Simulation summary

We ran HSE06 on CuGaW$_{2}$O$_{8}$ [P2] (under +1.5% shear between [001] and [010]) and found that its calculated min. direct gap is 1.368 eV.
When MoV$_{3}$O$_{8}$ [C2/m] ((001) biaxial strain, ε$_{∥}$ = +1.5%, ε$_{⊥}$ = 0) is calculated with r2SCAN, the avg. NN distance r$_{NN}$ is 1.946 Å, the shortest V nearest-neighbour distance is 1.950 Å and the first-shell V bond distance (max.) is 2.004 Å.
We ran PBE+D3(BJ) on Ga$_{3}$P$_{2}$As [P3m1] (under +1.5% shear between [11$\bar{2}$0] and [0001]) (remark: doubtful) and found that its effective mass of electrons is 0.18 m_0.
When cubic BaZrO3 [Pm-3m] (started as Amm2) is calculated with SevenNet-0 (machine-learned potential), the relative energy vs. the Pm$\bar{3}$m polymorph is 0.00 meV/atom.
When TaNbC2 [P-6] is calculated with RPBE, the N(E) within ~0.4 eV of E$_{F}$ is 0.528 states/eV per atom.
We ran PBE on MnO$_{2}$ [P4$_{2}$nm] (biaxial ε$_{∥}$ = +1%, (001) plane) and found that its effective mass of electrons is 1.37 m_0.
When LaSi$_{2}$NbO$_{8}$ [I$\bar{4}$m2] is calculated with PBE (remark: doubtful: the k-points may have missed a band edge, or a crossing of bands), the effective mass of electrons is 3.52 m_0.
When CoNi2Si6 [Immm] (-0.75% biaxial strain in the (001) plane) is calculated with PBEsol, the first-shell Ni bond distance (max.) is 2.327 Å and the ε$_{⊥}$ (normal to the (001) plane) is 0.555 %.
We ran PBEsol on NaCrO$_{2}$ [C2/m] (fixed NaVO$_{2}$ cell) and found that its avg. NN distance r$_{NN}$ is 2.080 Å and its avg. NN distance at the Cr site (6 neighbors) is 1.999 Å.
We ran LDA on Li$_{2}$GaVO$_{4}$ [C2/m] (fixed Li$_{2}$GaAlO$_{4}$ cell) and found that its net magnetization is 0.25 μB/atom.
We ran PBE on Au$_{3}$Zn [Pm$\bar{3}$m] and found that its ΔH$_{f}$ is -0.13 eV per atom.
When TaAs [P63/mmc] is calculated with PBE, the N(E) within ~0.2 eV of E$_{F}$ is 0.309 states/eV per atom, the ⟨v$_{F}$⟩ is 3.484 10⁵ m/s, the Voigt–Reuss–Hill shear modulus is 101.2 GPa, the E$_{VRH}$ is 253.9 GPa, the relative energy vs. the I41md polymorph is 82.44 meV/atom and the ν$_{VRH}$ is 0.254.